DFT results

| Crystal | Symmetry | System | Functional | Result | observed |
|---|---|---|---|---|---|
| Ge₇C | P-43m, No. 215 | (111) in-plane biaxial strain of +1.6% | DFT (PBEsol) | average volume per atom 20.3 Å^3/atom | - |
| CsRbSn2O3 | R-3m | +3.6% shear strain between [1-100] and [0001] | r²SCAN-L | harmonic average of the effective mass of holes over crystal directions 0.278 mₑ; strain energy per atom 1.715 meV/atom; tangential stress 0.551 GPa | - |
| Hf2Ni2AlAs | I-42d | -1% uniaxial strain along [001] | DFT (PBEsol) | calculated direct band gap 0.455 eV | - |
| HfZrMn4 | F-43m | spins up-up-down-down | v2-sregTM | calculated energy gap 0.00 eV | - |
| Ti2Co3Ni2Al3 | P4mm | at 8 GPa | DFT (PBEsol) | power reflection coefficient at 589 nm 49.99 %; index of refraction at 589 nm 3.096; 589 nm extinction coefficient 2.826; index of refraction at 193 nm 1.601; 193 nm extinction coefficient 2.266 | - |
| Fe₇Co₅PtNi | P4mm, No. 99 | - | OFR2 | magnetic moment 2.15 μB/atom | - |
| Sr2PdH4 | I4/mmm | - | SevenNet-l3i5+D3(BJ) (machine-learned potential) | C44 18.17 GPa; Poisson's ratio from the Hill-averaged bulk and shear moduli 0.270; aggregate compressional wave velocity VP 3.542 km/s; S-wave velocity of the polycrystalline material 1.988 km/s; Debye temperature ΘD from the average sound velocity 271.3 K | - |
| Sc2PdCu | Fm-3m | - | r2SCAN meta-GGA | bulk modulus 108 GPa | - |
| delta′-Ti2N | I41/amd | +2.25% biaxial strain in the (110) plane, other dimensions held | DFT (PBEsol) | calculated energy gap 0.00 eV | - |
| CsAg₂OCl | P4/mmm, No. 123 | - | DFT-LDA | highest zone-center phonon frequency of the computed cell 462.1 cm⁻¹ | - |
| Ti₂ScN | R-3m, No. 166 | - | N12 | density of states N(E) averaged over approximately EF ± 0.2 eV 1.186 states/eV per atom; Fermi-surface average of vF 1.733 10⁵ m/s | - |
| La3Cu3Sb4 | I-43d | +1.5% biaxial strain in the (110) plane | vdW-DF2 | average volume per atom 27.5 Å^3/atom | - |
| Cu2ZnSnS4 | Ama2 | - | r2SCAN meta-GGA | cell parameter a 7.682 Å; lattice constant b 7.719 Å; lattice parameter c 10.79 Å; theoretical density 4.564 g/cm³; mean distance to the closest neighbouring atom 2.303 Å | Cu2ZnSnS4 (kesterite, I-4): density = 4.56 g/cm³ |
| P | I4/mmm, No. 139 | - | HSE06+D3(BJ) | density of states N(E) averaged over approximately EF ± 0.2 eV 0.451 states/eV per atom | - |
| Pb₄SnS₂Se₃ | R-3m, No. 166 | (0001) in-plane biaxial strain of +2% | DFT-LDA | strain energy per atom 5.365 meV/atom; ⟨σ∥⟩ (tension positive) 1.586 GPa | - |
| Be3ZnTe3S | R3m | Cm order with 50% unlike pairs | HSE06 hybrid DFT | ΔE vs. R3m order -0.008 meV/atom | - |